First-principles data

La1 Te3, freestanding sheet | PBEsol | workfunction: 5.46 eV
tetragonal Pt1 Y2 Zn1(1 1 0) surface [P4/mmm], thickness t = 12.6 Å | PBE | workfunction: 3.41 eV